Task: estimate the r2SCAN-D4//ωB97X-D3(BJ) result for the gas-phase ligand exchange Co(CH2CHCH2)(CO)3 + TiCl4 → CoCl(CO)3 + Ti(CH2CHCH2)Cl3 (remark: not checked against measurements).
Answer: reaction enthalpy at 298 K 125.9 kJ/mol

Task: estimate the HSE06 + one-dimensional multiphonon theory result for a silver interstitial in corundum (alumina) (net magnetization 0 μB (q = +1), 1 μB (q = 0)) (remark: the same atoms are lower as another defect; one charge is never the lowest (negative U); from an extrapolated curve; near or past the s-wave limit, so it only shows fast capture; such values missed their lab check badly, and real capture can be far faster).
Answer: direct multiphonon capture cross-section at 300 K (electron capture at charge +1) 4.5e-13 cm², direct multiphonon capture cross-section at 150 K (electron capture at charge +1) 5.7e-13 cm², direct multiphonon capture cross-section at 450 K (electron capture at charge +1) 3.8e-13 cm², direct multiphonon capture coefficient at 300 K (electron capture at charge +1) 8.6e-06 cm³/s and activation energy of the capture cross-section near 300 K (electron capture at charge +1) -0.01 eV

Task: estimate the r2SCAN on HSE06 geometries result for a silicon dopant on a hafnium site paired with the oxygen self-interstitial in polar orthorhombic hafnium oxide [Pca21, orthorhombic] (charge -1, spin 1/2, about C1 symmetry, nucleus: O with 3 Hf at 2.03 to 2.14 Å, 4.55 Å from the atom with the most spin) (remark: this charge is never the stable one; the electron may be partly the host's own; in a test radical the isotropic part was over 25% off the all-electron value).
Answer: isotropic ¹⁷O hyperfine coupling a -5.79 MHz and axial ¹⁷O hyperfine coupling b (A∥ = a + 2b) -3.70 MHz

Q: What does HSE give for an osmium dopant on an indium site in indium phosphide (net magnetization 0 μB (q = +1), 1 μB (q = 0)) (remark: such energies were too low in their lab check)?
A: The vertical emission energy if radiative (electron capture at charge +1) is 0.17 eV, the vertical photoionization energy (electron release from charge 0) is 0.52 eV, the vertical emission energy if radiative (hole capture at charge 0) is 0.83 eV and the vertical photoionization energy (hole release from charge +1) is 1.18 eV.

Q: What does GGA-PBEsol give for the band of the umbrella of CH3 bonded to Si (3 modes per cell) at the reacting site before the step O-SiMe3* + SiCl4 → O-SiCl3* + SiMe3Cl (earlier: SiMe3(NMe2) binds at O-H and loses NMe2 as HNMe2) on α-cristobalite SiO2(101) surface with 4.9 single silanol groups per nm² (slab model with a cell area of 1.6 nm²) (remark: not checked against measurements; rough, from few k-points)?
A: The infrared intensity (per cell, summed over both in-plane directions) is 99 km/mol.

Q: What does DFT-LDA give for polar orthorhombic (Pca21) ZrO2 with Zn on 3.12% of the cation sites and compensating vacancies on 1.56% of the O sites (film orientation (111), biaxial strain 0%, one Zr31ZnO63 SQS, switching path: uniform, via Pbcm, oxygen through the cation planes) (remark: the same calculation in r2SCAN+rVV10 missed its lab check; real films switch at far lower fields)?
A: The intrinsic coercive field from the path's steepest slope (forward) is 14.9 MV/cm and the intrinsic coercive field from the path's steepest slope (backward) is 14.1 MV/cm.

Task: estimate the r2SCAN+rVV10//rev-vdW-DF2 result for the reaction Al(CH3)(Cp)* → Al(Cp)* + CH3* on Al/Ru-terminated RuAl(110) (remark: this method puts whole depositions too far uphill; an adsorbate's ring lies on the surface, and has nearly left its metal; the slab's lower magnetic state isn't used).
Answer: reaction energy (each species adsorbed separately) 0.32 eV

Q: What does r²SCAN give for lithium niobate [R3c, rhombohedral] (LiNbO3-type, uniaxial compression along [0001], other stress components relaxed) (remark: past the first instability in r2SCAN)?
A: The stiffness of the softest long-wavelength acoustic wave (at 16% compressive strain) is -1.2 GPa.